Simulation summary

Crystal & Case & Method & Remark & Change in surface dipole moment per simulation cell upon adsorption (positive when its positive end faces outward) [e Å] & Vibrational zero-point term in the adsorption energy [eV] & Molar entropy of adsorption (harmonic) at 250 °C and 1 bar [J/(mol K)] \\
\hline
amorphous SiO2 with 4.1 OH per nm², carrying the product of O-H* + MoCp2H2 → O-MoH(C5H5)2* + H2 & H2 adsorbed, 1.45 nm² of surface per supercell & r2SCAN+rVV10 & one patch of a glass that a learned potential made; the precursor's own reaction is doubtful; the slab has a lower form & -0.05 & 0.06 & -79 \\